Within DFT (PBEsol), the Fe-Pt compound FePt2 (space group I4/mmm) is found to have a cell length a of 2.721 angstrom, a lattice parameter c of 11.30 angstrom, a density of 17.71 g/cm^3, an average nearest-neighbor distance of 2.620 angstrom and a shortest interatomic distance d_min of 2.620 angstrom.